Simulation summary

r2SCAN meta-GGA predicts that Ca$_3$Ga$_2$Sn$_3$O$_{12}$ (space group I4$_1$/acd, No. 142) has a formation energy from the elements of -2.40 eV per atom.
r2SCAN meta-GGA predicts that Zn$_3$Al$_2$Te$_6$ (space group R3, No. 146) has a formation energy from the elements of -0.56 eV per atom.
r2SCAN meta-GGA predicts that ErB₂C₂ (space group P4/mbm, No. 127) has a formation energy from the elements of -0.55 eV per atom.
r2SCAN+rVV10 predicts that TiW$_{17}$Se$_{36}$ (space group P$\bar{6}$m2, No. 187) has a formation energy from the elements of -0.63 eV per atom.
r2SCAN meta-GGA gives Sr$_2$PdZn (space group Amm2, No. 38) a formation energy from the elements of -0.46 eV per atom.
r2SCAN meta-GGA gives ScIn7N8 (space group Cm) a formation energy from the elements of -0.32 eV per atom.
r2SCAN meta-GGA gives TaSi (space group Immm) a formation energy from the elements of -0.48 eV per atom.
r2SCAN+U predicts that CrTiO4 (space group Cmmm) has a formation energy from the elements of -2.64 eV per atom.